Simulation summary

1. reaction Ru(acac)2(CO)* → Ru(acac)2* + CO* on Ru(10-15), acac: acetylacetonate: r2SCAN+rVV10//rev-vdW-DF2 (remark: the same calculation in rev-vdW-DF2 missed its lab check) activation barrier relative to the adsorbed reactant 0.01 eV
2. a-In–Ga–Zn–O with cation ratio In:Ga:Zn = 3:1:2, Ga atom (neighbours O at 1.85, 1.91, 1.96, 1.98 and 2.00 Å; nearest metal Zn at 2.95 Å; 2.64 Å from the defect) at interstitial H (charge +1; as a hydroxyl; nearest metals Zn at 2.4 Å, In at 2.5 Å, Ga at 2.6 Å, Ga at 2.9 Å and In at 2.9 Å): r2SCAN ΔSCF (remark: not checked against measurements; a learned potential made the glass; includes a lasting rearrangement of the glass; without the cell's charged background, about 0.2 eV higher per unit of positive charge) ΔBE(Ga 2p) relative to the Ga mean in the defect-free film -0.48 eV
3. a free-standing (001) film of 6 cation layers cut from polar orthorhombic (Pca21) HfO2, polar axis c, 1×2 cell, with 2 × (OH⁻ added on the positive face and H⁺ added on the negative face), doped with 1 Zr for Hf per 52 Å² cell, dopants in the outermost cation layer at the polarization's negative face: r2SCAN+rVV10 (remark: not checked against measurements; sensitive to the arrangement of H) vacuum-level step change ΔΔE_vac (doped minus undoped, positive minus negative side of the polarisation) 0.02 eV
4. porous carbon-doped oxide (SiCOH) with a methyl-to-silicon ratio of 2:3 (Si27C18O45H54 supercell), reaction Si-O + H2O → Si-OH + H-O of one molecule with one Si-O bond, at one 1.61 Å bond picked for a low transition state, with the attacked Si bonded to 4 O, and the leaving O to 2 Si at an angle of 148° to the bond: transition-state theory on r2SCAN+rVV10 (remark: not checked against measurements; the glass is a bond-switching model; no tunnelling or back reaction) base-10 logarithm of the ZPE-inclusive rate prefactor in s⁻¹ at 25 °C 13.2, intrinsic rate constant at 400 °C with the molecule in place at the bond (log10 of the value in s⁻¹) 2.1, decadic logarithm of the rate in s⁻¹, normalised per bond, with the dissolved molecules in equilibrium with 1 bar of gas at 400 °C -2.0, base-10 logarithm of the ZPE-inclusive rate prefactor in s⁻¹ at 400 °C 12.1, intrinsic rate constant at 900 °C with the molecule in place at the bond (log10 of the value in s⁻¹) 6.1, decadic logarithm of the rate in s⁻¹, normalised per bond, with the dissolved molecules in equilibrium with 1 bar of gas at 900 °C 1.1